Q: What does SevenNet-0 (machine-learned potential) give for Sn4AuCu3Sr2 (P1, no. 1)?
A: The compression modulus is 55 GPa.

Task: estimate the BLYP result for the (001) surface of Ti3Rh2Pt2 (C2/m) (12.6 Å film) (remark: doubtful: it includes the strain energy of another functional's geometry).
Answer: surface energy 1.18 J m⁻²